Simulation summary

With PET-OMat-S (machine-learned potential), we obtain for In3BP3Sb (Amm2, orthorhombic) an energy of formation of -0.03 eV per atom. With HSE06 hybrid DFT, we obtain for Cu2MgSiSeTe3 (Cm, monoclinic) an energy of formation of -0.47 eV per atom. With MS1, we obtain for HfSb2 (P4/nmm, tetragonal) an energy of formation of -0.39 eV per atom. Calculations on Ga3AlP3N (Pm, monoclinic) with DFT (PBEsol) yield an energy of formation of -0.42 eV per atom. Calculations on BaPdBi2O6 (R3) with r2SCAN meta-GGA yield an energy of formation of -1.36 eV per atom. With vdW-DF3-opt1, we obtain for ordered Ba2SnSe0.5S3.5 (P1, triclinic) an energy of formation of -1.57 eV per atom. Calculations on Zr3CuGa5 (P-62m, hexagonal) with HSE06 hybrid DFT (remark: doubtful: it includes the strain energy of another functional's geometry) yield an energy of formation of -0.54 eV per atom. With PET-OMAD-S (machine-learned potential), we obtain for Mo2RuAg (P4mm, tetragonal) an energy of formation of 0.42 eV per atom. Calculations on ZrPd3Si2 (P6/mmm, hexagonal) with BEEF-vdW yield an energy of formation of -0.47 eV per atom. Calculations on ZrW2C (P6_3/mmc, hexagonal) with DFT-LDA (remark: doubtful: it includes the strain energy of another functional's geometry) yield an energy of formation of 0.04 eV per atom. With r2SCAN meta-GGA, we obtain for BaIrSiO6 (P312, trigonal) an energy of formation of -2.03 eV per atom. Calculations on NaAg3Sr2S4 (Cm, monoclinic) with DFT-LDA (remark: doubtful: it includes the strain energy of another functional's geometry) yield an energy of formation of -1.12 eV per atom. With r2SCAN meta-GGA, we obtain for Y2Ag3AuIn2 (P-4m2) an energy of formation of -0.52 eV per atom. With r2SCAN meta-GGA, we obtain for Si2GeGa (Cm) an energy of formation of 0.28 eV per atom. With PET-MAD-S 1.6 (machine-learned potential), we obtain for ordered Cs2Se0.5Te0.5 (P4/mmm, tetragonal) an energy of formation of -1.27 eV per atom. Calculations on Na2InAsI6 (R3, rhombohedral) with r2SCAN meta-GGA yield an energy of formation of -0.88 eV per atom. Calculations on Li3InAl2Se6 (I-4, tetragonal) with optB88-vdW (remark: doubtful: it includes the strain energy of another functional's geometry) yield an energy of formation of -1.09 eV per atom. With r2SCAN+rVV10, we obtain for HfRuIrTl (F-43m) an energy of formation of -0.38 eV per atom. With LAK, we obtain for TiAgZnCd (P4mm, tetragonal) an energy of formation of -0.02 eV per atom. With HSE06 hybrid DFT, we obtain for LiRuP2O6 (R3, rhombohedral) (remark: doubtful: it relaxed to a cell whose proportions differ from the given one's by over 8%) an energy of formation of -1.49 eV per atom. With r2SCAN meta-GGA, we obtain for Cs2PdS2 (Immm, orthorhombic) an energy of formation of -1.06 eV per atom. Calculations on Ag2SnGeTe4 (Fmm2) with r2SCAN+D3(BJ) (remark: doubtful: it includes the strain energy of another functional's geometry) yield an energy of formation of -0.07 eV per atom. With DFT (PBEsol), we obtain for MgZrO3 (R-3c, rhombohedral) an energy of formation of -3.07 eV per atom. With DFT (PBEsol), we obtain for MgPb2SnTe4 (C2/m, monoclinic) an energy of formation of -0.46 eV per atom.